Calculated properties

LDA run on Sn3GeS6SeTe (Cm, No. 8) (remark: doubtful: it includes the strain energy of another functional's geometry) finished: ΔE_mix vs. R3m Sn4S6SeTe and R3m Ge4S6SeTe = 8.827 meV atom⁻¹